Calculated properties

At the r²SCAN+rVV10 level, one Kr atom in Si₄O₅N₂ in the amorphous state (at one supercell's bottleneck, ringed by 7 Si, 3 N and 4 O atoms and centred 2.1 Å from the nearest atom of the empty host, with a closest Kr–O contact of 2.56 Å) (remark: a learned potential made the glass) shows a hop distance over the barrier of 7.7 angstrom, a maximum net displacement of a glass atom in the jump over the barrier of 0.2 angstrom, a single-hop migration barrier from the shallower site (coarser settings) of 2.60 eV and an ETS − E(deeper site) for that single hop at coarser settings of 3.21 eV. According to r²SCAN+rVV10//rev-vdW-DF2, the reaction Ni(tmeda)Cl* + AlH(CH3)2Cl* → Ni(tmeda)(CH3)Cl* + AlH(CH3)Cl* on Al/Ni-terminated NiAl(110) (tmeda: tetramethylethylenediamine) (remark: the same calculation in rev-vdW-DF2 missed its lab check; only an estimate, as no saddle converged; further bonds break past the saddle) has an activation barrier with respect to the separately adsorbed reactants of 1.19 eV. At the r²SCAN+rVV10 level, the etch step *NbF3 + *F → NbF4(g) (the Nb is an adatom, and takes F from the terrace) on Nb(110) with its terrace covered by 0.8 F per nm² (simulation cell with a 1.23 nm² cross-section parallel to the surface) shows a ZPVE correction to the reaction barrier of -0.03 eV. According to ωB97M-V//ωB97X-D3(BJ), the gas-phase dissociation SnCl4(thf)⁻ (in loosely held pieces) → SnCl3(thf) + Cl⁻ (thf: tetrahydrofuran) (remark: not checked against measurements) has a ΔE of dissociation at 0 K of 2.05 eV. According to r²SCAN+rVV10, the reaction [C2H3O2]* + Ru(EtCp)(dmpd) → dmpd* + [C2H3O2]Ru(EtCp) (Ru(EtCp)(dmpd) = (2,4-dimethylpentadienyl)(ethylcyclopentadienyl)ruthenium) at a full inhibitor layer of acetic acid (bound by AcOH + OH* → C2H3O2* + H2O; 3.4 per nm²), less one molecule per cell, on a-SiO₂ with a surface OH coverage of 4.1 per nm² (cell footprint 1.45 nm²) (remark: not checked against measurements; a higher saddle may lie on the way; from a constrained structure, not a true saddle; one patch of a glass that a learned potential made; the slab has a lower form) has a transition-state energy relative to the separated reactants of 3.53 eV and an activation energy from the adsorbed state of 4.30 eV. At the r2SCAN meta-GGA level, the 12 non-hydroxyl O atoms (those within 4 Å of the defect) at interstitial H (charge +1; as a hydroxyl; nearest metals Zn at 2.5 Å, Zn at 2.5 Å, Zn at 2.5 Å, Zn at 2.6 Å and Zn at 2.7 Å) in amorphous In-Zn oxide (In:Zn = 1:5) (remark: not checked against measurements; a learned potential made the glass; without the cell's charged background, about 0.2 eV higher per unit of positive charge) shows an initial-state contribution to the mean oxygen 1s binding-energy shift from the same atoms in the absence of the defect of 0.13 eV. According to rev-vdW-DF2, the reaction SiCH3* → CH3* + Si* on Si-terminated PtSi(011) (axes b < a < c) has a C-Si bond length in the transition state (breaking bond) of 2.05 angstrom, a magnitude of the TS imaginary frequency with the slab atoms held fixed of 181 cm⁻¹, a Bader charge on the adsorbate in the transition state (net) of 0.26 e and a zero-point vibrational energy correction to the forward reaction barrier of -0.06 eV. According to r²SCAN+rVV10, a C atom (in C6H18HfN3; bonded to 3 H and N; one of 6 alike) of reacted Hf(NMe2)4 (split into C6H18HfN3 (on Hf and O) and C2H7N (with H from the slab, with no bond to the surface)) on surface-hydroxylated m-HfO₂(1̄11) (2.3 OH_t and 2.3 OH_br per nm²) (surface coverage 0.76 nm⁻²) (remark: other products may be lower) has a d_min(C–H) of 1.09 angstrom, a d_max(C–H) of 1.10 angstrom, a length of the C–N bond of 1.45 angstrom and a perpendicular height above the outermost heavy atom of the adsorbate-free substrate of 4.0 angstrom. At the HISS level, an interstitial titanium atom (Tiᵢ) in 4H-CSi (total magnetization (μB): 1 for q = +3, 2 for q = +2) (remark: such values missed their lab check) shows a PL band width W(0 K) for electron capture by the +3 state of 0.43 eV. At the optB88-vdW//PBE0-D3(BJ) level, the gas-phase reaction (CH3)2NNH2 → CH3NCH2 + NH3 (remark: not checked against measurements) shows a molar enthalpy of reaction at 298 K of -43.9 kJ mol⁻¹. According to TASK, ScRuSi (Pnma) (remark: not checked against measurements) has a Sharvin conductance per unit area through the (111) plane of 0.605 ×10¹⁵ S/m² and an orientation-averaged ballistic conductance per unit area of 0.549 ×10¹⁵ S/m². According to DFT (PBEsol), Ca-Sn co-doped wurtzite AlN with 4.17% Ca and 4.17% Sn on the cation sites (zero stress, one Al₄₄Ca₂Sn₂N₄₈ special quasirandom structure (SQS), single-domain) (remark: not checked against measurements) has a piezoelectric tensor element e33 of 1.61 C m⁻², a piezoelectric tensor element e31 of -0.64 C m⁻², a piezoelectric tensor element e15 of -0.37 C m⁻² and an effective piezoelectric stress coefficient e31,f of a clamped film of -1.18 C m⁻². At the PBEsol on r²SCAN+rVV10 geometries level, a w-AlN(0001) capacitor with LaO-terminated LaNiO₃(001) electrodes under short-circuit boundary conditions (cubic-phase perovskite LaNiO₃ strained onto a film of 8 cation planes, atomically abrupt contacts, single-domain state) (remark: the same calculation in HSE06 missed its lab check; an electrode reconstructed; a band edge is near the Fermi level in r2SCAN+rVV10, so carriers may spill into the film) shows a φBn at the interface where P points from the electrode into the film of 4.00 eV, an n-type SBH (polarization into the interface) of 0.02 eV, a p-type SBH (polarization away from the interface) of 0.06 eV and a hole Schottky barrier height with polarization pointing toward the interface of 4.04 eV. According to ωB97M-V/SMD//B3LYP-D4 with no outer waters, the aqueous [MoO₂(C₄H₄O₅)(H₂O)₂] complex (distorted octahedral, singlet, ligand bound by 1 alcohol O and 1 carboxyl O, protonated at carboxyl O; ligand, in any protonation state: L-malate) has a highest occupied orbital eigenvalue εH of -10.130 eV, an E(LUMO) (may correspond to a diffuse state) of -0.369 eV, a ΔG_solv (implicit solvent) of -157.0 kJ mol⁻¹ and a μ of 6.93 D. At the r2SCAN meta-GGA level, Zn substituting for Sc at the Σ5 (210)[001] symmetric tilt grain boundary in L1_2-Al₃Sc (area per solute atom of 1.12 nm²) (remark: not checked against measurements) shows a solute-induced change in the work of separation per solute atom in the Rice-Wang model, solute staying where cleavage leaves it (negative = embrittling) of 0.02 eV, a ΔW_sep (solute at its as-cleaved surface site) of 0.00 J/m2 and a ΔE_seg,surf vs substitutional site in bulk Al₃Sc, as-cleaved solute position, negative if bound of -0.96 eV. According to scalar-relativistic r²SCAN, an isolated pair of neutral S and Sc atoms (lowest electronic state found, the interaction energy over the bare nuclei's repulsion) (remark: not checked against measurements) has a screening function of the repulsive pair potential at 0.15 Å of 0.359, a screening function of the repulsive pair potential at 0.2 Å of 0.275, a screening function of the repulsive pair potential at 0.25 Å of 0.219, a screening function of the repulsive pair potential at 0.3 Å of 0.179, a screening function of the repulsive pair potential at 0.35 Å of 0.143 and a screening function of the repulsive pair potential at 0.4 Å of 0.115.